Crystal, Space group, Functional, Energy at which direct absorption first reaches 1 per micrometre [eV], Theoretical blueshift of the absorption onset from the bandgap [eV], Energy at which direct absorption first reaches 10 per micrometre [eV], Direct contribution to the absorption coefficient at 589 nm [per μm], Ideal PCE at 0.5 μm absorber thickness (direct transitions only) [%]
Rb2Ba2UO6, C2/m, r2SCAN shifted to the HSE06 gap, 4.74, 0.61, 5.13, 0.00, 0.0
NaIn(AsO4)F, C2/c, r2SCAN shifted to the HSE06 gap, 5.41, 0.71, 5.91, 0.00, 0.0
α-Y2Si2O7, -, r2SCAN shifted to the HSE06 gap, 6.87, 0.33, 7.62, 0.00, 0.0
C14H17N3O2, "P-1, No. 2", r2SCAN+rVV10 shifted to the HSE06 gap, 3.64, 0.06, 3.70, 0.00, 0.8
C19H16AuClN2, "Cc, No. 9", r2SCAN+rVV10 shifted to the HSE06 gap, 3.94, 0.25, 3.97, 0.00, 0.1
CaBi2O3(TeO3), "R3, No. 146", r2SCAN shifted to the HSE06 gap with spin–orbit coupling, 3.27, 0.50, 3.33, 0.00, 2.0
Li4ZnCl6, "Cc, No. 9", r2SCAN shifted to the HSE06 gap, 6.52, 0.02, 7.03, 0.00, 0.0
Na2Co(H2P2O7)2·4H2O, "P2_1/m, No. 11", r2SCAN+U+rVV10 shifted to the HSE06 gap, 6.39, 1.24, 8.29, 0.00, 0.0
BiB2O4(OH), "P3_1, No. 144", r2SCAN shifted to the HSE06 gap, 5.37, 0.23, 5.65, 0.00, 0.0
ε-Bi2O3, -, r2SCAN shifted to the HSE06 gap, 3.55, 0.27, 4.16, 0.00, 1.0
Sr2UO5, "P2_1/c, No. 14", r2SCAN shifted to the HSE06 gap with spin–orbit coupling, 3.91, 0.15, 5.05, 0.00, 0.2
C7H6AgN5, "P2_1/c, No. 14", r2SCAN+rVV10 shifted to the HSE06 gap, 3.87, 0.00, 3.92, 0.00, 0.1
YAgW2O8, "P-1, No. 2", r2SCAN shifted to the HSE06 gap, 3.37, 0.37, 3.86, 0.00, 1.6
CaGa4O7, "C2/c, No. 15", r2SCAN shifted to the HSE06 gap, 4.63, 0.15, 5.53, 0.00, 0.0
BaHI3O9, "P2_1/c, No. 14", r2SCAN shifted to the HSE06 gap, 4.83, 0.10, 4.96, 0.00, 0.0
C10H8HgI2N2S2, "C2/c, No. 15", r2SCAN+rVV10 shifted to the HSE06 gap, 3.99, 0.02, 4.03, 0.00, 0.0
Li2MnSiO4, Pmn21, r2SCAN+U shifted to the HSE06 gap, 5.25, 0.34, 6.50, 0.00, 0.0
Mg3FeO4, "P2_1/m, No. 11", r2SCAN+U shifted to the HSE06 gap, 4.42, 1.53, 5.69, 0.00, 1.3
VF4, Pnnm, r2SCAN+U+rVV10 shifted to the HSE06 gap, 3.55, 0.15, 5.49, 0.00, 0.6
Cs2As2OF10, "P2_1/m, No. 11", r2SCAN shifted to the HSE06 gap, 7.12, 0.34, 8.43, 0.00, 0.0
Rb2AgPuCl6, "I4/m, No. 87", r2SCAN+rVV10 shifted to the HSE06 gap, 3.65, 0.33, 5.17, 0.00, 0.5
Cs2CoBr2F2, "C2/m, No. 12", r2SCAN+U+rVV10 shifted to the HSE06 gap, 5.26, 0.54, 5.88, 0.00, 0.0
KRaSiO3(OH), P21, r2SCAN shifted to the HSE06 gap, 6.15, 0.76, 7.08, 0.00, 0.0
Ga2VBr8, "C2/m, No. 12", r2SCAN+U+rVV10 shifted to the HSE06 gap, 3.77, 0.61, 5.17, 0.00, 0.8